First-principles data

[r2SCAN+rVV10] palladium ditelluride in Pnnm, #58: width of the photon-energy range with hyperbolic dispersion = 0.00 eV, mean imaginary dielectric constant ε₂ due to interband transitions at wavelengths of 800 to 2500 nm = 41